DFT results

MgMnPtO6 (#163) by r2SCAN meta-GGA => Mn quadrupolar coupling constant CQ (absolute value) 9.39 MHz, highest Mn NQR frequency 2.82 MHz, main component Vzz of the EFG tensor at O 10.2 ×10²¹ V/m², O quadrupolar asymmetry parameter ηQ 0.16, O quadrupolar coupling constant CQ (absolute value) 6.28 MHz, highest O NQR frequency 1.88 MHz
C4H18Cl6Hg3N2O2S2 (#2) by r²SCAN+rVV10 => O quadrupolar coupling constant CQ (absolute value) 8.42 MHz, highest O NQR frequency 2.30 MHz, main component Vzz of the EFG tensor at S -12.0 ×10²¹ V/m², S quadrupolar asymmetry parameter ηQ 0.96, S quadrupolar coupling constant CQ (absolute value) 20.2 MHz, highest S NQR frequency 11.6 MHz
LaNiRh4Sn2 (#166) by r2SCAN meta-GGA => Ni quadrupolar coupling constant CQ (absolute value) 14.2 MHz, highest Ni NQR frequency 7.08 MHz, main component Vzz of the EFG tensor at Sn 9.45 ×10²¹ V/m², Sn quadrupolar asymmetry parameter ηQ 0.00
BaSrGa2 (#38) by r2SCAN meta-GGA => Sr quadrupolar coupling constant CQ (absolute value) 17.5 MHz, highest Sr NQR frequency 2.92 MHz
Ce2NCl2F (#72) by r²SCAN+U => Cl quadrupolar coupling constant CQ (absolute value) 1.87 MHz, highest Cl NQR frequency 1.08 MHz, main component Vzz of the EFG tensor at F -0.94 ×10²¹ V/m², F quadrupolar asymmetry parameter ηQ 0.51
TlSnVF6 (#1) by r²SCAN+U => V quadrupolar coupling constant CQ (absolute value) 10.6 MHz, highest V NQR frequency 2.25 MHz
Sr(AsF6)(BF4) (#62) by r2SCAN meta-GGA => B quadrupolar coupling constant CQ (absolute value) 0.050 MHz, highest B NQR frequency 0.026 MHz, main component Vzz of the EFG tensor at As -3.45 ×10²¹ V/m², As quadrupolar asymmetry parameter ηQ 0.02, As quadrupolar coupling constant CQ (absolute value) 25.9 MHz, highest As NQR frequency 13.0 MHz
CaMgTe2 (#166) by r²SCAN+rVV10 => Mg quadrupolar coupling constant CQ (absolute value) 0.564 MHz, highest Mg NQR frequency 0.169 MHz, main component Vzz of the EFG tensor at Te -1.28 ×10²¹ V/m², Te quadrupolar asymmetry parameter ηQ 0.00
Mo2Ga2Al7 (#12) by r2SCAN meta-GGA => Ga quadrupolar coupling constant CQ (absolute value) 37.9 MHz, highest Ga NQR frequency 19.0 MHz
SrMg3Pd (#11) by r2SCAN meta-GGA => Pd quadrupolar coupling constant CQ (absolute value) 107 MHz, highest Pd NQR frequency 32.2 MHz
Ba2N2Te (#12) by r²SCAN+rVV10 => N quadrupolar coupling constant CQ (absolute value) 0.700 MHz, highest N NQR frequency 0.547 MHz, main component Vzz of the EFG tensor at Te 5.58 ×10²¹ V/m², Te quadrupolar asymmetry parameter ηQ 0.15
LaNi4Pd (#65) by r2SCAN meta-GGA => Pd quadrupolar coupling constant CQ (absolute value) 208 MHz, highest Pd NQR frequency 58.1 MHz